Simulation summary

Compound; Symmetry; Case; Functional; Remark; Result; measured
Ag1 Au2 Mo1; P4/mmm, No. 123; -; PBEsol; -; "average DOS within approximately ±0.2 eV of the Fermi level 0.609 states/eV per atom; average Fermi velocity 4.932 10⁵ m/s; polycrystalline shear modulus in the Voigt-Reuss-Hill approximation 52.00 GPa; E_Hill 142.5 GPa; C11 265.3 GPa; C12 125.0 GPa"; -
CaYCuZn; F-43m; -; SG4; -; "average DOS within approximately ±0.2 eV of the Fermi level 0.631 states/eV per atom; average Fermi velocity 4.687 10⁵ m/s; orientationally averaged unscreened plasma frequency 4.520 eV; ⟨ρλ⟩ (orientational average) 13.30 10⁻¹⁶ Ω m²"; -
corundum V2O3; R-3c; +2% biaxial strain in the (11-20) plane; PBEsol+SOC; -; "average DOS within approximately ±0.2 eV of the Fermi level 0.326 states/eV per atom; maximum local spin moment 1.021 Bohr magnetons; magnitude of the largest atomic orbital magnetic moment 0.011 Bohr magnetons"; unstrained V2O3 (R-3c): ordered moment = 1.2 μB (for V)
Ir2 Pt1 Zr1; P4/mmm, No. 123; -; BEEF-vdW; -; "average DOS within approximately ±0.2 eV of the Fermi level 0.520 states/eV per atom; average Fermi velocity 5.543 10⁵ m/s; orientationally averaged unscreened plasma frequency 5.359 eV; ab-plane unscreened plasma frequency 5.525 eV; c-axis unscreened plasma energy 5.010 eV; ⟨ρλ⟩ (orientational average) 10.71 10⁻¹⁶ Ω m²"; -
Ag1 Au1 Cu1 Zn1; Pmmm, No. 47; cell parameters taken from RhAuCuZn; HSE06; -; "average DOS within approximately ±0.2 eV of the Fermi level 0.239 states/eV per atom; average Fermi velocity 10.87 10⁵ m/s"; -
Au5 Co1; Cmmm, No. 65; -; HSE06; not the ground state; "average DOS within approximately ±0.2 eV of the Fermi level 0.229 states/eV per atom; spin polarization ratio near the Fermi energy -8.56 %; maximum local spin moment 2.095 Bohr magnetons"; -
Ta2Si; I4/mcm; -; rSCAN; -; average DOS within approximately ±0.2 eV of the Fermi level 0.508 states/eV per atom; -
MoCo; P4/mmm; -2% biaxial strain in the (001) plane; r2SCAN; -; "average DOS within approximately ±0.2 eV of the Fermi level 0.552 states/eV per atom; average Fermi velocity 6.248 10⁵ m/s; E(ε) − E(0) 16.51 meV per atom; direction-averaged in-plane stress σip (positive for tension) -10.87 GPa"; -
Ag1 Ga1 Ir1 Ti1; F-43m, No. 216; cell parameters taken from TiIrCuGa; HSE06; -; "average DOS within approximately ±0.2 eV of the Fermi level 0.613 states/eV per atom; average Fermi velocity 3.980 10⁵ m/s"; -
Cu2 Mn1 Ni1; I-4m2, No. 119; -; LDA; -; "average DOS within approximately ±0.2 eV of the Fermi level 0.456 states/eV per atom; average Fermi velocity 4.877 10⁵ m/s; spin polarization ratio near the Fermi energy -7.17 %; maximum local spin moment 3.259 Bohr magnetons"; -
ilmenite CoVO₃; R-3, No. 148; -; PBEsol+SOC; doubtful; "average DOS within approximately ±0.2 eV of the Fermi level 0.902 states/eV per atom; maximum local spin moment 2.339 Bohr magnetons; magnitude of the largest atomic orbital magnetic moment 0.154 Bohr magnetons"; -
Cu2 Si1; P-62m, No. 189; cell parameters taken from Pd₂Si; PBEsol; -; average DOS within approximately ±0.2 eV of the Fermi level 0.427 states/eV per atom; -
Heusler MnFe₂Si; -; under uniaxial strain of +1.5% in the [001] direction, other dimensions fixed; AM05; -; "average DOS within approximately ±0.2 eV of the Fermi level 0.996 states/eV per atom; average Fermi velocity 1.319 10⁵ m/s; spin polarization ratio near the Fermi energy 97.41 %; maximum local spin moment 2.477 Bohr magnetons; E(ε) − E(0) 2.044 meV per atom; uniaxial stress (tension positive) 4.449 GPa"; -
PbSiC; Cm; -; HISS+SOC; -; average DOS within approximately ±0.2 eV of the Fermi level 0.248 states/eV per atom; -
Ir7 Ti1; Fm-3m, No. 225; under biaxial strain of +2% in the (001) plane; PBEsol; -; "average DOS within approximately ±0.2 eV of the Fermi level 0.650 states/eV per atom; E(ε) − E(0) 20.90 meV per atom; direction-averaged in-plane stress σip (positive for tension) 11.45 GPa"; -
Ge2 Ir2 Li1; I4/mmm, No. 139; -; PBEsol; -; "average DOS within approximately ±0.2 eV of the Fermi level 0.420 states/eV per atom; polycrystalline shear modulus in the Voigt-Reuss-Hill approximation 29.65 GPa; E_Hill 82.68 GPa; C11 200.1 GPa; C12 107.2 GPa; C13 90.10 GPa"; -